Simulation summary

We ran optB88-vdW on Se(S)^× (site 2 of 2) in Pb8S4Se3Te (P-1, #2) (vs. pure elements, 32 atoms/cell) and found that its energy of formation is 0.26 eV. We ran PET-OMat-S (machine-learned potential) on a neutral V vacancy in Ti5VC3 (Cmmm) (36-atom cell, from the pure elements) and found that its energy of formation is 4.30 eV. We ran PET-OMAD-S (machine-learned potential) on C(i)^× in AsLaPdRhSb (P4/nmm, #129) (vs. pure elements, 30 atoms/cell) and found that its energy of formation is 2.76 eV. We ran HSE06 hybrid DFT on Vac(N)^× (next to 4 In) in AlAsIn2N2 (P3m1, #156) (vs. pure elements, 24 atoms/cell) (remark: doubtful: it includes the strain energy of another functional's geometry) and found that its energy of formation is 1.39 eV.